BN in F-43m, C on N's site next to C on N's site, charge +1, spin 1/2, about C2v symmetry, nucleus: B with 4 N at 1.56 to 1.57 Å, 2.82 Å from the atom with the most spin by DD-PBE0 on HSE06 geometries → isotropic ¹¹B hyperfine coupling a -3.23 MHz, axial ¹¹B hyperfine coupling b (A∥ = a + 2b) -0.41 MHz, quadrupole coupling eQVzz/h of ¹¹B -0.14 MHz, net spin on the atom (in its Voronoi cell) -0.003 electrons